DFT results

r²SCAN-D4//ωB97X-D3(BJ) run on MoO2Cl2 + NH3 → MoO(NH2)(OH)Cl2 (addition, gas phase) (remark: not checked against measurements) finished: enthalpy of the singlet transition state relative to the separated reactants at 298 K = 81.1 kJ/mol
ωB97M-V//ωB97X-D3(BJ) run on protonolysis reaction MoOCl4(g) + HI(g) → MoOCl3I(g) + HCl(g) (remark: this method missed its lab check on activation energies) finished: enthalpy of the singlet transition state relative to the separated reactants at 298 K = 54.5 kJ/mol
ωB97M(2)//PBE0-D3(BJ) run on gas-phase reaction SnH3(SMe) → SnH2 + MeSH (remark: not checked against measurements) finished: single-step enthalpy barrier at 298 K = 183.5 kJ/mol
ωB97M(2)//PBE0-D3(BJ) run on gas-phase reaction Ti(NMe2)3(NiPr2) → TiH(NMe2)3 + iPrN=CMe2 (remark: not checked against measurements) finished: single-step enthalpy barrier at 298 K = 175.8 kJ/mol
PBE0-D3(BJ)//ωB97X-D3(BJ) run on gas-phase abstraction Al(CH3CH(CH3)O)(CH3)2 + CH3 → Al(CH3CH(CH2)O)(CH3)2 + CH4 (remark: the same calculation in ωB97M-V missed its lab check on activation energies) finished: ΔH‡(298 K) relative to separated reactants on the doublet surface = 36.6 kJ/mol
ωB97M-V//PBE0-D3(BJ) run on gas-phase reaction Al(CH3O)Cl2 → AlHCl2 + HCHO (remark: this method missed its lab check on main-group barriers; the saddle lies below the separated products) finished: single-step activation enthalpy at 298 K = 180.5 kJ/mol
ωB97M-V//PBE0-D3(BJ) run on gas-phase reaction AlBr3 + H2O → AlBr2(OH) + HBr (remark: not checked against measurements; the saddle lies below the separated products; the reactants first form a complex; the barrier from the reactants' complex may be much higher) finished: apparent enthalpy barrier of the single step at 298 K, relative to infinitely separated reactants = -13.5 kJ/mol, Δ‡G (one step, 298 K, 1 bar, from separated reactants) = 24 kJ/mol, Δ‡G (one step, 500 K, 1 bar, from separated reactants) = 50 kJ/mol, Δ‡G (one step, 700 K, 1 bar, from separated reactants) = 76 kJ/mol
CCSD(T)//PBE0-D3(BJ) run on the gas-phase reaction MoO2I2 + SiH4 → MoO2HI + SiH3I (remark: not checked against measurements) finished: apparent enthalpy barrier of the single step at 298 K, relative to infinitely separated reactants = 113.5 kJ/mol